a-HfO₂ (6.7 OH/nm²), reaction [CHO2]* + Hf(NMe2)4 → NMe2* + [CHO2]Hf(NMe2)3* (Hf(NMe2)4 = tetrakis(dimethylamido)hafnium) at a full inhibitor layer of HCOOH (bound by HCOOH + OH* → CHO2* + H2O; 6.7 per nm²), 1.19 nm² surface unit cell, gas-phase pressure of 10 Pa | transition-state theory on r²SCAN+rVV10 (remark: not checked against measurements; from a constrained structure, not a true saddle; one patch of a glass that a learned potential made; the top lies beyond the product, and no barrier on the way was located; with estimated vibrations) | kB T² d ln k/dT for the reaction from the adsorbed state at 250 °C 0.15 eV | log10 of the pre-exponential factor for the reaction from the adsorbed state in s⁻¹ at 250 °C 13.1 | log10(k/s⁻¹) from the adsorbed state at 250 °C 11.6